HSE06+D3 gives an isolated sheet of TiZrS4 (P2/m) (2 layers) a calculated smallest direct gap of 1.242 eV and a directional harmonic mean hole mass ⟨1/m_h*⟩⁻¹ of 0.227 m_e. DSH predicts that Rb2TeBr2Cl2I2 (C2/m) has a calculated VBM–CBM gap of 3.16 eV. PBEsol predicts that a (010)-oriented V3Se4 surface (C2/m) (8.3 Å film) (remark: not the ground state; doubtful) has a density of electronic states g(E) within roughly 0.2 eV on either side of the Fermi level of 0.568 states/eV per atom, a spin polarisation of the electronic states near the Fermi level of 46.09 % and a largest local spin magnetic moment μ_spin of 1.848 μB. HSE06 gives Ti4CoPt3Si4 (Pm) a density of electronic states g(E) within roughly 0.4 eV on either side of the Fermi level of 0.352 states/eV per atom. rev-vdW-DF2 gives a neutral La vacancy (next to 1 Ge and 5 Se) in La5GeSe4 (I4/m) (30-atom cell, from the pure elements) (remark: doubtful: it includes the strain energy of another functional's geometry) an E_f of 2.79 eV. r2SCANh gives a neutral Al-on-Ga antisite (site 4 of 4) in InGa4Al3N8 (Cm) (32-atom cell) a calculated largest gap near E_F of 3.149 eV and a calculated electronic gap between occupied and empty levels of 3.149 eV. PBEsol predicts that the (110) surface of FePdAl2 (P4/mmm) (6.2 Å film) has a calculated VBM–CBM gap of 0.00 eV. Experiment gives Sn (I41/amd) a refractive index of 1.418 (at 668 nm, bulk metal). r²SCAN gives elemental tin (Sn) (P43212) an onset of the high-absorption region (α ≥ 10/μm) of 0.899 eV, a reflectivity at 589 nm of 64.05 %, a real refractive index (589 nm) of 4.493, an extinction coefficient k at 589 nm of 4.451, a real refractive index (193 nm) of 0.596 and an extinction coefficient k at 193 nm of 2.116. AM05 predicts that a Si dopant on a P site (SiP) (next to 4 Ga) in Al2Ga4N3P3 (P2) (1 in 6) (remark: doubtful: it includes the strain energy of another functional's geometry) has a substitution energy E_sub of 1.95 eV. HSE06 gives a neutral Ge vacancy (site 2 of 4) in SnSi7Ge8 (P3m1) (32-atom cell, from the pure elements) (remark: doubtful: it includes the strain energy of another functional's geometry) an E_f of 3.94 eV. LDA predicts that a Te dopant on a Ga site (TeGa) (3-fold site) in iron trigallide (FeGa3) (P42/mnm) (1 in 24) (remark: doubtful: the moment doesn't fit the electron count, so bands are partly filled on this k-mesh) has a total spin magnetic moment of the cell of 0.878 μB and a largest local spin magnetic moment μ_spin of 0.309 μB. vdW-DF2 predicts that a (010)-oriented Al5Co6Nb surface (Cmmm) (6.1 Å film) (remark: doubtful: it includes the strain energy of another functional's geometry) has a surface energy per unit area of 1.57 J m⁻². r²SCAN predicts that a Nb dopant on a Hf site (NbHf) (13-fold site) in Zn2CoHf6 (P-62m) (16.7% Nb) has a density of electronic states g(E) within roughly 0.4 eV on either side of the Fermi level of 1.042 states/eV per atom. r²SCAN predicts that Pd4In3Al (P4/mmm) has a calculated VBM–CBM gap of 0.00 eV. PBEsol predicts that a (001)-oriented La2Mg surface (Cmcm) (5.7 Å film) (remark: doubtful: the cells may differ in a second way, such as a distortion that only some of them made, so their differences needn't come from the stated change) has a surface energy per unit area of 0.80 J m⁻². r2SCAN+SOC gives a neutral vacancy on the Bi sublattice (VBi) in bismuth monophosphide (BiP) (P2/m) (32-atom cell, Bi-rich) (remark: doubtful: it includes the strain energy of another functional's geometry) an E_f of 1.46 eV. HSE06 predicts that Np3YSb4 (Pm-3m) has a calculated VBM–CBM gap of 0.00 eV. HSE06 gives a neutral vacancy on the Zn sublattice (VZn) in ZnCd2Mg2Te5 (I-4m2) (50-atom cell, from the pure elements) (remark: doubtful: it includes the strain energy of another functional's geometry) an E_f of 3.64 eV. PBEsol predicts that Ir8Te3S9 (P1) has a mean Te–neighbor distance (4 nearest neighbors) of 2.550 Å. r²SCAN predicts that a neutral O interstitial (O_i) in MnAg3P2O8 (P-1) (42-atom cell) (remark: doubtful: the run may have ended in a false, metastable or unconverged electronic or spin state) has a total spin magnetic moment of the cell of 14 μB. rVV10 predicts that an isolated sheet of BiTeSe4 (P2/m) (2 layers) has a density of electronic states g(E) within roughly 0.2 eV on either side of the Fermi level of 0.529 states/eV per atom. r²SCAN predicts that Al3IrNb2 (P63/mmc) has an E_f of -0.72 eV/atom. PET-OMat-S (machine-learned potential) predicts that a neutral vacancy on the Al sublattice (VAl) (next to 4 Al and 12 Fe) in Al3Fe8Sc (P3m1) (36-atom cell, from the pure elements) has an E_f of 2.85 eV. PBEsol predicts that Zr5RuFe4 (P4/mmm) has a density of electronic states g(E) within roughly 0.2 eV on either side of the Fermi level of 0.529 states/eV per atom, a spin polarisation of the electronic states near the Fermi level of 6.58 % and a largest local spin magnetic moment μ_spin of 0.319 μB.